First-principles data

| Crystal | System | Method | Remark | Result |
|---|---|---|---|---|
| ethylcyclopentadienyl adsorbates on rhodium (111) | surface cell area 1.01 nm² | optB88-vdW//rev-vdW-DF2 | not checked against measurements; a forced packing, past saturation | mean formation energy per adsorbate at 4.0 per nm², against CH₄(g) and H₂(g) 5.90 eV |
| a-InGaZnO (In:Ga:Zn = 1:1:2) | Ga atom (bonded to 4 O at 1.85 to 1.90 Å), pristine structure from quench run 6 | LAK on r2SCAN geometries | such values missed their lab check; a learned potential made the glass | C_Q (e²qQ/h) of ⁷¹Ga 31.8 MHz |
| amorphous In-Zn mixed oxide with a molar In-to-Zn ratio of 1:3 | O atom (bonded to 4 Zn; 3.61 Å from the defect) at interstitial H (charge +1; as a hydroxyl; nearest metals Zn at 2.5 Å, Zn at 2.5 Å, Zn at 2.6 Å, Zn at 2.6 Å and Zn at 2.6 Å) | r2SCAN | not checked against measurements; a learned potential made the glass; includes a lasting rearrangement of the glass; without the cell's charged background, about 0.2 eV higher per unit of positive charge; with the core hole its sign may differ | O 1s XPS binding energy shift (initial-state approximation) referenced to the mean of all O sites in the defect-free film -0.37 eV; defect-induced initial-state shift in the O 1s binding energy of the same atom 0.01 eV |
| reaction MoCp(CO)2(NO)* → MoCp(CO)(NO)* + CO* on Mo(110) precovered with 11.4 H per nm² | surface cell area 1.75 nm² | harmonic transition-state theory on r2SCAN+rVV10//rev-vdW-DF2 | the same calculation in rev-vdW-DF2 missed its lab check on clean surfaces' barriers; an adsorbed state may be short-lived; the barrier may be too high, as the path starts above the reactants' lowest state; may be too fast, as any rise to the separated fragments isn't counted | log₁₀ of the forward rate constant k_f (s⁻¹) at 200 °C -0.1; log₁₀ of the forward rate constant k_f (s⁻¹) at 300 °C 2.2; log₁₀ of the forward rate constant k_f (s⁻¹) at 400 °C 3.8 |
| N on O's site in amorphous In-Ga oxide (In:Ga = 1:2) | at an O site originally bonded to Ga at 1.78 Å, In at 2.05 Å, In at 2.12 Å | r2SCAN | a learned potential made the glass; not checked against measurements, and a related check on crystals missed; one site in one model | O-vacancy filling reaction energy vs. ½N₂ (q_empty = 0, q_filled = -1, E_F at CBM, favorable below zero) 0.98 eV; O-vacancy filling reaction energy vs. ½N₂ (q_empty = +2, q_filled = -1, E_F at CBM, favorable below zero) -0.20 eV |
| Al(N(CH₃)₂)(CH₃)₂(ads) on gamma-TiAl(110) (Al-terminated) | - | detailed balance with unit sticking on r2SCAN+rVV10//rev-vdW-DF2 | the same calculation in rev-vdW-DF2 missed its lab check on binding energies; some starts fell apart, so it may be short-lived; the slab's lower magnetic state isn't used | log10(k_des/s⁻¹) at 200 °C -0.8; log10(k_des/s⁻¹) at 300 °C 2.7; log10(k_des/s⁻¹) at 400 °C 5.1 |
| AlN(0001) with every outermost Al atom capped, 75% by NH₂ and 25% by NH₃ | bis(ethylcyclopentadienyl)ruthenium adsorbed, 1.00 nm² supercell | optB88-vdW//r2SCAN+rVV10 | not checked against measurements; crowded by its periodic images; the polar slab has an unscreened field | E_ads of the molecule (negative = bound) -1.01 eV |
| TiO₂ (anatase, 16 f.u.) with 1 of the Ti sites occupied by Pb and 1 of the O sites vacant | lowest arrangement found, stress-free, space group Pm, the ideal anatase cell's axes a ≤ b, single domain at 0 K and fixed strain | r2SCAN+rVV10 with PBEsol's Born charges and ε∞ | this method missed its lab check; the cell is polar, so this may be a frozen ferroelectric's response | large-signal permittivity along b over ±1 MV/cm 68.8; induced polarisation along the b axis at 1 MV/cm 6.00 μC/cm2; stored energy density at 1 MV/cm along the b axis 2.69 J/cm³ |